Computed values

Within r2SCAN+rVV10, the Sn_Ga defect in CrGaF₄ in C2/c, No. 15 (1 in 6) is found to have a total spin magnetic moment of the cell of 19 Bohr magnetons and a maximum spin magnetic moment on a single atom of 2.717 Bohr magnetons.

The neutral V_C defect (site 3 of 3) in ordered Hf₀.₈₇₅Ti₀.₁₂₅C in C2/m, No. 12 (32-atom cell, from the pure elements) was studied in DFT (LDA) (remark: doubtful: it includes the strain energy of another functional's geometry), where its E_form equals 1.6 eV.

Within DFT-r2SCAN, the neutral V_Pt defect in Mo₉Pt₂Ag in P2/m, No. 10 (24-atom cell) is found to have an average outward movement of the atoms coordinating the defect site of -0.049 Å and a largest displacement magnitude among host-lattice atoms of 0.069 Å.

Within DFT-HSE06, ordered Cs₀.₇₅Rb₀.₂₅BaAs₀.₅Sb₀.₅ in I4mm, No. 107 is found to have a formation energy referenced to the P4mm phases of Cs₂Ba₂AsSb and Rb₂Ba₂AsSb of 0.054 meV per atom.

Within DFT-HSE06, the Pb_Ca defect (site 1 of 3) in Ca₅Y₃S₈ in R3̄m, No. 166 (1 in 10) is found to have a substitutional energy of 4.1 eV.

Within DFT-r2SCAN, ordered In₀.₅Al₀.₅P₀.₅Sb₀.₅ in P2₁/m, No. 11 is found to have a lattice parameter along the a axis of 3.806 Å, a b lattice parameter of 4.969 Å, a lattice constant c of 9.813 Å, a volumetric mass density of 5.308 g/cm^3, an average nearest-neighbor distance of 2.582 Å and a ∠(a, c) of the conventional cell of 96.87 °.

Within GFN1-xTB (tight binding), ordered Ga₀.₂₅Al₀.₇₅P₀.₅As₀.₅ in Amm2, No. 38 is found to have a B0 of 67 GPa.

The Sb_Sn defect in SnGe₉Si₂ in P4̄m2, No. 115 (1 in 4) was studied in DFT-PBEsol (remark: doubtful), where its substitutional energy equals 0.4 eV.

Within vdW-DF-cx, NiBF₅ in C2/c, No. 15 is found to have a total spin magnetic moment of the cell of 8 Bohr magnetons and a maximum spin magnetic moment on a single atom of 1.727 Bohr magnetons.

Ag₅AuSn₂ in Amm2, No. 38 was studied in DFT-PBEsol (remark: doubtful), where its density of states N(E) averaged over approximately EF ± 0.4 eV equals 0.304 states/eV per atom.

the Ta₃C₂ (0001) surface in R3̄c, No. 167 (9.9 Å film) was studied in DFT-r2SCAN, where its specific surface energy equals 3.6 J/m2.

Within vdW-DF, the (110) surface of Fe5Co3PdNi in P4mm (5.7 Å film) is found to have a density of states N(E) averaged over approximately EF ± 0.2 eV of 0.788 states/eV per atom, an electron spin polarization in an energy window around EF of -65.97 % and a maximum spin magnetic moment on a single atom of 2.977 Bohr magnetons.

Within N12, the neutral Laᵢ defect in LaY₃As₄ in Cmmm, No. 65 (32-atom cell, from the pure elements) (remark: doubtful: it includes the strain energy of another functional's geometry) is found to have an E_form of 2.0 eV.

The neutral V_Sb defect (5-fold site) in La₂PdNi₄Sb₃ in P4̄m2, No. 115 (30-atom cell) was studied in DFT-r2SCAN, where its density of states N(E) averaged over approximately EF ± 0.4 eV equals 0.701 states/eV per atom.

A Mn substitutional on Y in Y$_2$C$_3$N$_6$ in C2/m (25% Mn) was studied in DD-r2SCANH, where its computed largest gap near EF equals 2.119 eV, its computed energy gap between occupied and unoccupied states equals 1.172 eV, its total spin magnetic moment of the cell equals 4 Bohr magnetons and its maximum spin magnetic moment on a single atom equals 3.867 Bohr magnetons.

Within vdW-DF-C09, In₂GaP₂Sb in Imm2, No. 44 (remark: doubtful: it includes the strain energy of another functional's geometry) is found to have a formation energy of -0.2 eV per atom.